First-principles data

Al(CH3CH(CH2)CH3) adsorbed on Al/Cu-terminated θ-CuAl2(101) | rev-vdW-DF2 (remark: this method missed its lab check) | formation energy relative to Al(s), CH4(g) and H2(g) 1.98 eV
perovskite BaTiO3 with 1 Ba replaced by Na and 1 O by F in a supercell of 8 formula units, lowest arrangement found, stress-free, space group P1, pseudocubic axes a ≤ b ≤ c | PBEsol on r2SCAN+rVV10 geometries (remark: not checked against measurements; functionals give different space groups) | average a-axis dynamical effective charge of barium 2.71 e | average Born effective charge of Ba along the b axis 2.75 e | average c-axis Born charge of barium 2.89 e | average a-axis dynamical effective charge of sodium 1.18 e | average Born effective charge of Na along the b axis 1.21 e | average c-axis Born charge of sodium 1.15 e
monoclinic HfO2 (space group P21/c), Si on Hf's site next to Sr on Hf's site, charge -1, spin 1/2, about C1 symmetry, nucleus: Hf with 7 O at 1.99 to 2.27 Å, 2.16 Å from the atom with the most spin | DFT-HSE06 (remark: this charge is never the stable one; the isotropic part lacks core polarization) | smallest-magnitude principal value of the ¹⁷⁷Hf hyperfine tensor -18.1 MHz | intermediate-magnitude principal value of the ¹⁷⁷Hf hyperfine tensor -19.5 MHz | principal component of A(¹⁷⁷Hf) with the largest absolute value -21.1 MHz
(101) surface of α-cristobalite SiO2 with a single-silanol density of 4.9 nm⁻², O atom (in C12H14O3Y; bonded to 2 O) of the adsorbed product of the step O-Y(MeCp)2* + O3 → O-Y(MeCp)(MeCpO3)* (earlier: Y(MeCp)3 binds at O-H and loses MeCp as MeCpH), coverage 0.61 per nm² | r2SCAN ΔSCF on r2SCAN+rVV10 geometries (remark: its lab check passed, but had no case like this; the product may have lower forms) | initial-state contribution to the O 1s core-level shift relative to the substrate peak 2.66 eV